Simulation summary

KCu2ClF5 (space group Cc)
functional: r2SCAN meta-GGA
calculated band gap: 0.15 eV

SrTaSbO$_6$ (space group P312)
functional: G0W0 with spin-orbit coupling
calculated band gap: 5.46 eV

RaBaOSe (space group P4/nmm)
functional: HSE06 hybrid DFT
calculated band gap: 3.15 eV

SrI$_2$ (space group P6$_3$/m)
functional: r2SCAN+rVV10
calculated band gap: 4.44 eV

CsZn4AsP2 (space group P4/mmm)
functional: HSE06 hybrid DFT
calculated band gap: 0.87 eV

Ba2AuN (space group Pbcm)
functional: HSE06 hybrid DFT
calculated band gap: 0.00 eV

Mg$_2$RhH$_5$ (space group I4mm)
functional: HSE06 hybrid DFT
calculated band gap: 0.80 eV

K$_2$MnF$_6$ (space group Fm$\bar{3}$m)
functional: HSE06 hybrid DFT
calculated band gap: 5.80 eV

MgIn$_2$Te$_4$ (space group I$\bar{4}$)
functional: HSE06 hybrid DFT
calculated band gap: 2.03 eV

LiBiSe$_2$ (space group R$\bar{3}$m)
functional: HSEsol
calculated band gap: 1.47 eV

cubic perovskite BaGeO$_3$
functional: r2SCAN meta-GGA
calculated band gap: 0.00 eV

Li$_5$Cr$_8$Mo$_3$O$_{19}$ (space group P1)
functional: PBE0
calculated band gap: 3.44 eV

Au3RhCl6 (space group C2/m)
functional: r2SCAN+rVV10
calculated band gap: 1.51 eV

LiCuO2 (space group P21/c)
functional: HSE06 hybrid DFT
calculated band gap: 1.88 eV

LiB3O5 (space group Cmc21)
functional: r2SCAN meta-GGA
calculated band gap: 7.79 eV
observed: LiB3O5 (Pna21): band gap 7.78 eV (298 K, direct)

NaBa$_3$Rh (space group P6$_3$/mmc)
functional: r2SCAN+rVV10
calculated band gap: 0.00 eV